## amorphous InGaZnO4 of low density (5.24 g/cm³), metal atom (of those within 4 Å) whose 1s level changes most at an O vacancy (charge +2)
LAK on r2SCAN geometries results
remark: such values missed their lab check, which had only other elements; a learned potential made the glass; some sites aren't minima in HSE06; some sites include a lasting rearrangement of the glass
average absolute ¹¹⁵In quadrupole coupling constant C_Q over 5 sites occupied by In: 383 MHz
lower end of the range of ¹¹⁵In C_Q magnitudes at 5 indium sites: 280 MHz
¹¹⁵In C_Q magnitude (max. of 5 In sites): 650 MHz
1σ scatter of absolute ¹¹⁵In C_Q values over 5 sites occupied by In: 153 MHz

## non-crystalline In–Ga–Zn oxide with [In]:[Ga]:[Zn] = 4:2:3, metal atom (of those within 4 Å) whose 1s level changes most at an O vacancy (charge +2)
HSE06 on r2SCAN geometries results
remark: such values missed their lab check, which had only other elements; a learned potential made the glass; some sites include a lasting rearrangement of the glass
average absolute ¹¹⁵In quadrupole coupling constant C_Q over 8 sites occupied by In: 270 MHz
lower end of the range of ¹¹⁵In C_Q magnitudes at 8 indium sites: 181 MHz
¹¹⁵In C_Q magnitude (max. of 8 In sites): 385 MHz
1σ scatter of absolute ¹¹⁵In C_Q values over 8 sites occupied by In: 68 MHz
mean magnitude of the ¹¹⁵In quadrupolar coupling constant C_Q over the 3 sites coordinated by 4 O: 246 MHz
mean magnitude of the ¹¹⁵In quadrupolar coupling constant C_Q over the 5 sites coordinated by 5 O: 284 MHz